The reaction O-H* + Hf(NMe2)4 → O-Hf(NMe2)3* + HNMe2 (Hf(NMe2)4 = tetrakis(dimethylamido)hafnium) at a full inhibitor layer of aniline (bound by aniline + OH* → C6H6N* + H2O; 4.6 per nm²), less one molecule per cell, on hydroxylated monoclinic HfO2(-111), with 2.3 terminal OH and 2.3 bridging OH per nm² (1.31 nm² cell, gas at 10 Pa) was studied in transition-state theory on ωB97M-V//r²SCAN+rVV10 (remark: not checked against measurements; a higher saddle may lie on the way; from a constrained structure, not a true saddle; with estimated vibrations), where its Arrhenius activation energy for reaction from the adsorbed state (250 °C) equals 3.55 eV, its log10 of the surface reaction rate constant relative to the adsorbed state, k in s⁻¹, T = 250 °C equals -27.6 and its log10 γ (γ = reaction probability per collision) at 250 °C equals -39.4.
Within transition-state theory on ωB97M-V//r²SCAN+rVV10, the reaction O-H* + TiI4 → O-TiI3* + HI at a full inhibitor layer of (dimethylamino)trimethylsilane (bound by SiMe3(NMe2) + H* → SiC3H9* + C2H7N; 2.8 per nm²), less one molecule per cell, on a-SiO<sub>2</sub> (4.1 OH/nm²) (1.45 nm² cell, gas at 10 Pa) (remark: not checked against measurements; one patch of a glass that a learned potential made; the slab has a lower form; with estimated vibrations) is found to have an Arrhenius activation energy for reaction from the adsorbed state (400 °C) of 0.72 eV, a log10 of the surface reaction rate constant relative to the adsorbed state, k in s⁻¹, T = 400 °C of 7.5, a log10(k<sub>rev</sub>/s⁻¹) at 400 °C of 8.3 and a log10 γ (γ = reaction probability per collision) at 400 °C of -6.0.
The reaction [C7H5O2]* + HfCl4 → Cl* + [C7H5O2]HfCl3* at a full inhibitor layer of benzoic acid (bound by PhCOOH → C7H5O2* + ½ H2; 5.4 per nm²) on bare Cu(111) surface (1.48 nm² cell, gas at 10 Pa) was studied in transition-state theory on r²SCAN+rVV10 (remark: not checked against measurements; an inhibitor lifts off the surface, over an unknown barrier; from a constrained structure, not a true saddle; includes a rearrangement of the surface; the top may be a constrained point on the way into the layer; with estimated vibrations), where its Arrhenius activation energy for reaction from the adsorbed state (250 °C) equals 1.78 eV, its log10 of the pre-exponential factor for the reaction from the adsorbed state in s⁻¹ at 250 °C equals 14.0, its log10 of the surface reaction rate constant relative to the adsorbed state, k in s⁻¹, T = 250 °C equals -3.2 and its log10 γ (γ = reaction probability per collision) at 250 °C equals -17.0.
The reaction [C4H9S]* + TiBr4 → Br* + [C4H9S]TiBr3 at a full inhibitor layer of butanethiol (bound by BuSH → C4H9S* + ½ H2; 5.6 per nm²) on bare TiN(100) (1.78 nm² cell, gas at 10 Pa) was studied in transition-state theory on optB88-vdW//r²SCAN+rVV10 (remark: not checked against measurements; a higher saddle may lie on the way; from a constrained structure, not a true saddle; the reference layer relaxed to a lower form; the top may be a constrained point on the way into the layer; with estimated vibrations), where its Arrhenius activation energy for reaction from the adsorbed state (400 °C) equals 2.99 eV, its log10 of the surface reaction rate constant relative to the adsorbed state, k in s⁻¹, T = 400 °C equals -10.3 and its log10 γ (γ = reaction probability per collision) at 400 °C equals -24.3.
The reaction Mo(CO)6 → Mo(CO)5* + CO* on W(110) with a (2×1) overlayer of 0.5 ML O in threefold hollow sites (1.13 nm² cell, gas at 10 Pa) was studied in transition-state theory on optB88-vdW//r²SCAN+rVV10 (remark: r2SCAN+rVV10 missed its lab check on sticking probabilities; a bond of the adsorbed molecule is much longer than in the gas), where its Arrhenius activation energy for reaction from the adsorbed state (250 °C) equals 0.30 eV, its log10 of the surface reaction rate constant relative to the adsorbed state, k in s⁻¹, T = 250 °C equals 9.4 and its log10 of the site-normalized forward reaction rate in s⁻¹ at 250 °C, treating the reaction as irreversible equals 1.4.
The reaction Ir(acac)3 → C15H20IrO6* + H* (by C-H scission; Ir(acac)3 = tris(acetylacetonato)iridium) on bare Ru(0001) surface (1.57 nm² cell, gas at 10 Pa) was studied in transition-state theory on optB88-vdW//r²SCAN+rVV10 (remark: r2SCAN+rVV10 missed its lab check on sticking probabilities; crowded by its periodic images; the adsorbed molecule has a nearly broken bond), where its Arrhenius activation energy for reaction from the adsorbed state (250 °C) equals 1.00 eV and its log10 of the surface reaction rate constant relative to the adsorbed state, k in s⁻¹, T = 250 °C equals 3.6.